compound	space group	theory	product of resistivity and electron mean free path along the least favourable axis [×10⁻¹⁶ Ω m²]
SrAgGa	P-6m2	r2SCAN	12.8
TaPd9In2	P4/mmm	r2SCAN	44.5
Y2FeNi3Ge4	P-4m2	r2SCAN	60.2
RhCu2Zn	I-4m2	r2SCAN	11.8
MgAg2Sn	P4/mmm	r2SCAN	21.9
YScIn2	P4/mmm	r2SCAN	20.7
InZr4S8	R-3m	r²SCAN+rVV10	220
HfTiSnC	P63mc	r2SCAN	28.0
Sr2Rh12As7	P-6	r2SCAN	33.6
Sr2Au6ZnAl	C2/m	r2SCAN	27.7
CaIrCuGe2	I-4m2	r2SCAN	14.9
Y4NSe2S	P2/m	r2SCAN	43.0
neodymium diantimonide (NdSb2)	Cmce	r²SCAN+rVV10	267
YMgCo	C2/m	r2SCAN	45.8
Mg2Pd4Ag3	C2/m	r2SCAN	16.9
FeGeO	Amm2	r2SCAN	146